NbPd6Zn (P4/mmm) by GGA-PBEsol -> computed band gap 0.00 eV
LaHSe2 (P2_1/m, No. 11) by PBEsol+D3(BJ) -> computed band gap 2.01 eV